- BaBi2O6 [P-31m]: an independent-particle absorption spectrum (r2SCAN, shifted to HSE06's gap) calculated blueshift of the optical absorption onset from the electronic band gap 0.50 eV
- beta-AgVO3 [Cm]: an independent-particle absorption spectrum (r2SCAN+rVV10, shifted to HSE06's gap) calculated blueshift of the optical absorption onset from the electronic band gap 0.16 eV, optical anisotropy Δn (589 nm) 0.268, 589 nm refractive index 2.70
- N6Sr [Fddd]: an independent-particle absorption spectrum (r2SCAN, shifted to HSE06's gap) calculated blueshift of the optical absorption onset from the electronic band gap 0.38 eV, optical anisotropy Δn (589 nm) 0.670, 589 nm refractive index 1.91
- chalcopyrite GeMgP2: an independent-particle absorption spectrum (r2SCAN, shifted to HSE06's gap) calculated blueshift of the optical absorption onset from the electronic band gap 0.65 eV
- AgN2P [I-42d]: an independent-particle absorption spectrum (r2SCAN, shifted to HSE06's gap) calculated blueshift of the optical absorption onset from the electronic band gap 1.03 eV, optical anisotropy Δn (589 nm) 0.041, 589 nm refractive index 2.30
- AgIn5Te8 [P-42m], gap: HSE06, wavelength: 589, thickness: 500: an independent-particle absorption spectrum (r2SCAN+rVV10, shifted to HSE06's gap) calculated blueshift of the optical absorption onset from the electronic band gap 0.09 eV, 589 nm refractive index 3.50, optical anisotropy Δn (589 nm) 0.300
- hexagonal GaO3Y [P63cm]: an independent-particle absorption spectrum (r2SCAN, shifted to HSE06's gap) calculated blueshift of the optical absorption onset from the electronic band gap 0.24 eV, optical anisotropy Δn (589 nm) 0.007, 589 nm refractive index 1.94
- defect zinc-blende P4Si3, gap: own, wavelength: 589, thickness: 500: r2SCAN calculated blueshift of the optical absorption onset from the electronic band gap 0.22 eV, calculated Kane energy at the minimum direct band gap 0.06 eV, 589 nm refractive index 3.63, optical anisotropy Δn (589 nm) 0.000